Computed values

Formula; System; Method; Remark; QCC C_Q for Zn-67 [MHz]
glassy InGaZnO4; "Zn atom (bonded to 4 O; to 5 O without the defect; 2.42 Å from the defect) at an O vacancy holding one H (charge -1; as H on metal; the missing O was bonded to 1 In, 1 Ga and 2 Zn; nearest metals Ga at 1.7 Å, Zn at 2.0 Å, Zn at 2.4 Å, In at 3.1 Å and Ga at 3.2 Å)"; HSE06 on r²SCAN geometries; "such values missed their lab check; a learned potential made the glass; it may ionize in a larger cell; metals trap two of the electrons, and in HSE06 such forms are almost never as stable as charge +1"; 30.4